PBEsol predicts that the (001) face of CeNbO$_{4}$ (cerium orthoniobate) in I4$_{1}$/a (5.6-Å-thick slab) has a net magnetization of 0.17 μB per atom. HISS predicts that the (11-20) surface of FeCo3Ni2 in P3m1 (7.4 Å film) has a net magnetization of 1.78 μB per atom. LDA predicts that MoMn$_{2}$Al in Fm$\bar{3}$m (remark: doubtful) has a net magnetization of 1.23 μB per atom. HSE06 gives a slab model of the (010) surface of Ba$_{3}$IrO$_{6}$ (about 12 Å thick, orientation given in the ordered crystal's axes, with sulfur in place of the outermost oxygen) a net magnetization of 0.20 μB per atom. PBEsol gives the (101) face of Fe$_{5}$AlSi$_{4}$ in P4/mmm (10.8-Å-thick slab) a net magnetization of 0.25 μB per atom. HSE06 predicts that a slab model of the (10$\bar{1}$0) surface of Zr$_{3}$Mn$_{3}$Ge$_{2}$Si (about 11 Å thick, orientation given in the ordered crystal's axes, with tin in place of the outermost germanium) has a net magnetization of 0.92 μB per atom. N12 gives NpFe$_{2}$Si$_{2}$ in I4/mmm a net magnetization of 0.55 μB per atom. PBEsol predicts that the (001) face of Hf$_{2}$CrN$_{3}$ in Immm (4.6-Å-thick slab) has a net magnetization of 0.58 μB per atom. r2SCAN gives a (110) film of TiTaMnIr (about 9 Å thick) (remark: doubtful) a net magnetization of 0.16 μB per atom. r2SCAN gives the (001) face of Mg$_{4}$Co in C2/c (3.9-Å-thick slab) a net magnetization of 0.29 μB per atom. r2SCAN predicts that a slab model of the (110) surface of HfTiCu (about 11 Å thick, with gold in place of the outermost copper) has a net magnetization of 0.25 μB per atom. HSE06 predicts that KCoCl$_{3}$ in P6$_{3}$/mmc has a net magnetization of 0.60 μB per atom. PBEsol gives the (100) surface of TiCo8 in I4/mmm (11.2 Å film) a net magnetization of 1.26 μB per atom. r²SCAN+SOC predicts that CrSeI in P2$_{1}$/m has a net magnetization of 1.00 μB per atom. r2SCAN gives the (110) face of MnAuAg in I4mm (7.1-Å-thick slab) a net magnetization of 1.53 μB per atom. optB88-vdW gives the (100) face of SrFeB in P4/nmm (9.2-Å-thick slab) a net magnetization of 0.18 μB per atom. optB88-vdW predicts that ZrVSe$_{4}$ in P2$_{1}$ has a net magnetization of 0.17 μB per atom. PBEsol predicts that the (100) face of Co$_{4}$PtNi$_{8}$ in C2/m (3.9-Å-thick slab) has a net magnetization of 1.08 μB per atom. PBEsol+SOC gives K2IrBr6 in C2/m a net magnetization of 0.00 μB per atom. PBEsol gives the (100) face of MnAg$_{3}$Se$_{4}$ in I$\bar{4}$2m (11.7-Å-thick slab) a net magnetization of 0.26 μB per atom. PBEsol predicts that the (11-20) surface of PtNi2Cu3 in P-6m2 (6.4 Å film) has a net magnetization of 0.14 μB per atom. PBEsol gives the (110) face of FePt$_{2}$Au in P4/mmm (3.9-Å-thick slab) a net magnetization of 1.03 μB per atom. LDA gives Mn$_{2}$TiS$_{4}$ in C2/m a net magnetization of 0.88 μB per atom. r2SCAN gives the (100) surface of Rh2CoSb in I4/mmm (5.9 Å film) (remark: doubtful) a net magnetization of 0.58 μB per atom.